* YAG (Y3Al5O12) (Ia-3d), vanadium (V, which isn't a vacancy) on Al's site, on the 16a site with 6 O neighbours at a mean 1.92 Å: DD-RSH-CAM distance from the V atom to its nearest neighbour, O (charge -1) 2.11 Å, displacement of the V atom from the lattice site (charge -1) 0.00 Å, distance from the V atom to its nearest neighbour, O (charge -2) 2.11 Å, displacement of the V atom from the lattice site (charge -2) 0.01 Å